Formula, Case, Theory, Remark, Result
[Sr(C2H3O2)(H2O)8]⁺ cation in water, "capped square antiprismatic, singlet, ligand bound by 1 carboxyl O; ligand, in any protonation state: acetate", B3LYP-D4/C-PCM with 12 explicit outer waters, -, average bond distance between Sr and the carboxyl O of the ligand 2.707 Å; mean Sr–O(H2O) bond length 2.710 Å; number of H-bonds donated to outer-shell waters 13; number of hydrogen bonds accepted from outer-sphere water molecules 5
"clean, stepped (001) surface of silicon (2×1, SB steps, rebonded edge)", "reaction PH3(g) → PH2* + H* (dissociative adsorption) at two neighbouring rebonded atoms at a step's foot (bare Si and bare Si), slab model with a 4.73 nm² lateral cell", HSE06-D3(BJ)//r2SCAN+rVV10, "r2SCAN+rVV10 missed its lab check on barriers; other bonds change too; the steps were kept buckled, though a level form with spins is lower in some methods", transition-state energy relative to the adsorbed state 0.26 eV; E_TS relative to separated reactants -1.26 eV
substitutional Sn on an In site with added H near the amorphous Al2O3/amorphous In3GaZn2O8 interface, distance from interface 1 into the amorphous Al2O3: 0.0 Å, HSE06, one site in one model; one charge is only metastable; this method missed its lab check, Fermi level above the amorphous In3GaZn2O8 VBM at which charge states +2 and +1 have equal formation energy 3.50 eV
HfO2 in non-crystalline form, "reaction Hf-O + CH3OH → Hf-OCH3 + H-O of one molecule with one Hf-O bond, site: one bond selected for low TS energy, length: 2.4 Å, attacked Hf neighbours: 6 O, leaving O neighbours: 4 Hf, angles to the bond at O: 88°, 122°, 132°", PBE0-D3(BJ) on r2SCAN+rVV10 geometries, a learned potential made the glass; the attacked bond doesn't fully break, calculated HOMO–LUMO gap of the transition-state cell at Γ 6.44 eV; calculated supercell band gap at Γ in the product state 6.32 eV
an isolated pair of neutral Al and I atoms, "lowest electronic state found, relative to the separate atoms", scalar-relativistic MP2, "not checked against measurements; less sure, as one determinant describes the pair poorly", interatomic potential at 0.5 Å 1301.0 eV
interstitially incorporated O2 molecule in amorphous indium-zinc oxide (In:Zn molar ratio of 2:1), "charge -2, as a peroxide ion, with O bonded to In at 2.22 Å, Zn at 2.27 Å, Zn at 2.29 Å, and O bonded to Zn at 2.21 Å, In at 2.25 Å, In at 2.44 Å", r2SCAN, a learned potential made the glass, O–O bond distance 1.513 Å; harmonic frequency of the defect's highest localized mode with the host clamped 792 cm⁻¹; mean Bader charge on those oxygen atoms -0.72 e
gaseous ZrCpBr, name: bromo(cyclopentadienyl)zirconium, binary-encounter-Bethe (BEB) theory on Hartree-Fock orbitals with an ωB97M-V threshold, not checked against measurements; Hartree-Fock's electronic state may differ from DFT's, maximum total electron-impact ionization cross section 19.8 Å²; electron energy at the ionization cross section maximum 66 eV
aqueous reaction of water with the InN model cluster InCl2(H2O)-NH2 that breaks the In–N bond, "model with 3 extra explicit waters, bond hydrolysis in pure water", PBE0-D3(BJ)/SMD//B3LYP-D4, "this method missed its lab check; the change with temperature is unreliable; the metal has fewer neighbors than in many solids, so may react far more easily than its film; the metal may hold too few waters; ωB97M-V's barriers on metals are below measured ones", "log₁₀(k_TST/s⁻¹) per bond (pure H₂O, 80 °C) 4.2; log₁₀(k_TST/s⁻¹) per bond (pure H₂O, 160 °C) 4.2"